DFT results

We ran HSE06 hybrid DFT on the (110) facet of GeSiO4 [No. 20] (5.1 Å thin film) and found that its ionization potential (IP) is 9.8 eV. We ran DFT (PBEsol) on an ultrathin sheet of W2Mo2Se6TeS (remark: doubtful) and found that its ionization potential (IP) is 5.3 eV. When the (11-20) facet of CaZn2AsSb [No. 156] (4.3 Å thin film) is calculated with r2SCAN meta-GGA, the ionization potential (IP) is 4.8 eV. We ran PBEsol+D3 on the (100) surface of BaS2 [Cmmm] (8.6 Å film) and found that its ionization potential (IP) is 3.4 eV. We ran HSEsol on the (11-20) surface of Si2GeSn [P3m1] (6.2 Å film, hydrogen-capped) and found that its ionization potential (IP) is 5.5 eV. We ran r2SCAN meta-GGA on an ultrathin sheet of Janus PtSSe (2-layer) (remark: doubtful) and found that its ionization potential (IP) is 6.0 eV. We ran DFT (PBEsol) on the (100) facet of BaPbSn2O6 [No. 121] (5.8 Å thin film) and found that its ionization potential (IP) is 5.0 eV. Experimentally, TiO2 (phase not stated) has an ionisation energy of 7.3 eV. When the (10-11) facet of TiO2 [No. 180] (7.8 Å thin film) is calculated with DFT (PBEsol), the ionization potential (IP) is 7.9 eV. In experiments on ZnS (phase not stated), the ionisation energy is 7.5 eV. When the (10-10) surface of wurtzite ZnS [P63mc] (6.6 Å film) is calculated with DFT (PBEsol), the ionization potential (IP) is 6.0 eV. When the (100) surface of PbSn4Se5 [I4/mmm] (8.6 Å film) is calculated with r2SCAN meta-GGA, the ionization potential (IP) is 4.7 eV. We ran HSE06+D3(BJ) on the (010) facet of CdHg2Te3 [No. 44] (13.8 Å thin film) and found that its ionization potential (IP) is 5.5 eV. We ran DFT (PBEsol) on the (11-20) surface of ZrSiC2 [P3m1] (6.6 Å film) (remark: doubtful: the cells may differ in a second way, such as a distortion that only some of them made, so their differences needn't come from the stated change) and found that its ionization potential (IP) is 3.7 eV.